Calculated properties

Within r2SCAN meta-GGA, AlY3O6 (space group Cm, monoclinic) (remark: doubtful: it includes the strain energy of another functional's geometry) is found to have an E_form of -3.53 eV atom⁻¹.

Within DFT (PBE), ordered Sn0.5Ge0.25Si0.25O2 (space group Cmm2, orthorhombic) (+3% biaxial strain parallel to (010)) (remark: without LO-TO splitting) is found to have a highest-frequency Γ mode without LO–TO splitting of 763 cm^-1.